Simulation summary

With r²SCAN+rVV10, we obtain for CaZn3Sb8O16 (space group P2) a density of 5.62 g/cm³, an energy above competing phases of 43 meV/atom and a cohesive energy of 4.30 eV/atom.